Calculated properties

Ta2RuPt (I4/mmm) | HISS+SOC | computed bandgap energy 0.00 eV
IrPdSi2 (Pmc21), (010) surface, 6.1 Å film | r2SCAN meta-GGA | computed bandgap energy 0.00 eV
ScAuZnAl (F-43m), (110) surface, 4.5 Å film | r2SCAN+D3(BJ)-ATM+SOC | electronic density of states near the Fermi level (within about 0.2 eV) 0.750 states/eV per atom
GaAlSSe2 (Cc) | r2SCAN meta-GGA | ΔH_f -0.92 eV/atom
TiAl5(010) slab (C2/m), d_slab = 4.3 Å | DFT (PBEsol) | electronic density of states near the Fermi level (within about 0.2 eV) 0.445 states/eV per atom
Rb2ReCl6(111) slab (Fm-3m), d_slab = 17.2 Å | DFT (PBEsol) (remark: not the ground state) | γ_surf 0.07 J/m2
HfZr5N6 (P-6m2), neutral Zr-on-Hf antisite, 48-atom cell | N12 | electronic density of states near the Fermi level (within about 0.4 eV) 0.262 states/eV per atom
HfAs (R3m), Ta substituting for Hf (site 2 of 2), 1 in 14 | rev-vdW-DF2 | electronic density of states near the Fermi level (within about 0.4 eV) 0.377 states/eV per atom
Y5BiSc2O12 (P1) | SevenNet-0 (machine-learned potential) | incompressibility 139 GPa
Sc2VIr5B2 (P4/mbm), Ru atom occupying an Ir lattice site (4-fold site), sublattice concentration 1/20 | TM | electronic density of states near the Fermi level (within about 0.4 eV) 0.442 states/eV per atom | spin polarisation of the electronic states near the Fermi level 30.43 % | maximum site-projected spin moment 0.950 Bohr magnetons
Zr2Ta2MoC5 (C2/m), neutral C vacancy defect (next to 3 Mo and 3 Zr), 30-atom cell, chemical potentials of the pure elements | SevenNet-0 (machine-learned potential) | ΔE_f -0.05 eV
LaAu2In2 (I4/mmm), (100) surface, 4.4 Å film | DFT (PBEsol) | electron work function 4.28 eV